Simulation summary

An O atom (neighbours Zn at 2.01 Å (which has 4 O), Ga at 2.02 Å (3 O), In at 2.21 Å (5 O), In at 2.21 Å (4 O); 2.51 Å from the defect) at an O vacancy (charge 0; the missing O was bonded to 2 In and 1 Ga; nearest metals Ga at 1.4 Å, In at 1.7 Å, In at 2.3 Å, Ga at 3.3 Å and Zn at 3.8 Å) in low-density a-InGaZnO4 model with ρ = 4.75 g·cm⁻³ (1 eV line broadening, absolute energy scale set by the measured peak of ZnO) was studied in r²SCAN with a full core hole (remark: not checked against measurements; a learned potential made the glass), where its peak cross-section of the O K-edge absorption (1st of 5 peaks) equals 0.88 Mb, its peak cross-section of the O K-edge absorption (2nd of 5 peaks) equals 0.89 Mb, its peak cross-section of the O K-edge absorption (3rd of 5 peaks) equals 0.56 Mb, its peak cross-section of the O K-edge absorption (4th of 5 peaks) equals 0.41 Mb and its peak cross-section of the O K-edge absorption (5th of 5 peaks) equals 0.42 Mb. Within LAK with a full core hole on r²SCAN geometries, an O atom (neighbours Ga at 1.80 Å (which has 4 O), Ga at 1.83 Å (4 O), Zn at 2.03 Å (5 O)) in amorphous Ga-Zn oxide (Ga:Zn = 5:1) (defect-free, quenched sample 7, 1 eV broadening, energy scale calibrated to ZnO's measured peak) (remark: not checked against measurements; a learned potential made the glass) is found to have a peak cross-section of the O K-edge absorption (1st of 2 peaks) of 0.87 Mb and a peak cross-section of the O K-edge absorption (2nd of 2 peaks) of 0.98 Mb. Within r²SCAN with a full core hole, an O atom (neighbours Ga at 1.82 Å (which has 4 O), Ga at 1.84 Å (4 O), Ga at 1.99 Å (5 O)) in amorphous Ga-Zn oxide (Ga:Zn = 2:1) (defect-free, quenched sample 3, 1 eV broadening, energy scale calibrated to ZnO's measured peak) (remark: not checked against measurements; a learned potential made the glass) is found to have a peak cross-section of the O K-edge absorption (1st of 3 peaks) of 1.23 Mb, a peak cross-section of the O K-edge absorption (2nd of 3 peaks) of 1.05 Mb and a peak cross-section of the O K-edge absorption (3rd of 3 peaks) of 0.60 Mb. Within r²SCAN with a full core hole, an O atom (neighbours Ga at 1.80 Å (which has 4 O), Ga at 1.88 Å (4 O), Zn at 1.95 Å (5 O)) in amorphous Ga-Zn-O with Ga:Zn = 1:1 (pristine structure from quench run 4, 1 eV line broadening, absolute energy scale set by the measured peak of ZnO) (remark: not checked against measurements; a learned potential made the glass) is found to have a peak cross-section of the O K-edge absorption (1st of 4 peaks) of 1.16 Mb, a peak cross-section of the O K-edge absorption (2nd of 4 peaks) of 1.03 Mb, a peak cross-section of the O K-edge absorption (3rd of 4 peaks) of 0.77 Mb and a peak cross-section of the O K-edge absorption (4th of 4 peaks) of 0.51 Mb.